Sr3AsP (P3m1)
functional: DFT (r2SCAN)
remark: doubtful: it relaxed to a cell whose proportions differ from the given one's by over 8%
mixing enthalpy with respect to P-3m1 Sr<sub>3</sub>P<sub>2</sub> and P-3m1 Sr<sub>3</sub>As<sub>2</sub>: 1.878 meV/atom